Calculated properties

Within DFT-r2SCAN, tin-site bismuth (Bi$_\text{Sn}$) in SnNaP [P6$_{3}$mc, No. 186] (1-in-8 replacement) is found to have an energy of substitution of 1.06 eV.
A (100)-oriented surface of C54 titanium digermanide [Fddd, No. 70] (6.3 Å thick) was studied in PET-OMat-S (machine-learned potential), where its surface energy equals 1.48 J m-2.
Within DFT-PBEsol, Si$_{2}$CGe [P3m1, No. 156] is found to have a density of states within about 0.4 eV of the Fermi energy of 0.236 states/eV per atom.
Neutral fluorine at an interstitial site (F$_\text{i}$) in gallium(III) nitride (GaN) (N-rich environment, 36 atoms per supercell) was studied in DFT-PBE, where its energy of formation equals 1.26 eV.
BiLiCl$_{2}$Br$_{2}$ [Cmmm, No. 65] was studied in MACE-MPA-0+D3(BJ) (machine-learned potential), where its E$_{form}$ equals -1.36 eV/atom.
Within DFT (LDA), a neutral V vacancy (next to 6 N) in V3CN2 [P-3m1] (24-atom cell, from the pure elements) (remark: doubtful: it includes the strain energy of another functional's geometry) is found to have an energy of formation of 2.56 eV.
Within DFT-PBEsol, Cr$_{3}$V [Fm$\bar{3}$m, No. 225] (remark: doubtful) is found to have a mixing enthalpy (reference states: V and Cr, both in space group Im$\bar{3}$m) of -68.67 meV per atom.
Within DFT-PBEsol, a (010)-oriented surface of antimony(III) telluride (Sb$_{2}$Te$_{3}$) [Immm, No. 71] (9.4 Å thick) is found to have a workfunction of 4.32 eV. When Sb2Te3 (R-3m) is measured, the work function is 4.45 eV (bulk material).
Within DFT-r2SCAN, ordered Hf$_{0.5}$Ti$_{0.5}$O$_{2}$ [P2$_{1}$2$_{1}$2, No. 18] is found to have a calculated minimum vertical band gap of 3.137 eV.
A (001)-oriented surface of Ag$_{3}$Au [C2/m, No. 12] (9.8 Å thick) was studied in DFT-PBE, where its workfunction equals 4.67 eV.
Within DFT-PBEsol, TiGeO4 [Cmmm] is found to have an a of 6.401 Å, a length of lattice vector b of 6.428 Å, a lattice parameter c of 2.891 Å, a calculated density of 5.150 g/cm³, a nearest-neighbor distance averaged over all atoms of 1.912 Å and a min. internuclear distance of 1.897 Å.
Au$_{2}$Ge$_{2}$Te$_{5}$ [P$\bar{3}$m1, No. 164] was studied in PET-OMAD-S (machine-learned potential) (remark: without LO-TO splitting), where its ω$_{max}$(Γ) equals 155 cm^-1.